At the rev-vdW-DF2 level, SiCl4 adsorbed on Si-terminated NiSi2(111) shows a maximum Cl-Si bond length within the adsorbate of 2.04 Å.